r²SCAN gives Mo₄W₃Ta (space group #47) a plasma energy of 7.06 eV, a v_F,rms of 8.49 ×10⁵ m/s, a product of electrical resistivity ρ and carrier mean free path λ of 8.72 ×10⁻¹⁶ Ω m², a minimum plasma frequency of 7.00 eV, a maximum Drude plasma frequency of 7.11 eV and a product of resistivity and electron mean free path along the most favourable axis of 8.56 ×10⁻¹⁶ Ω m².
r²SCAN gives Al₃Au₃Sr (space group #11) a CIE L* of 81, a CIE 1976 a* coordinate of 6, a CIELAB yellow-blue coordinate b* of 6 and a CIELAB chroma of 8.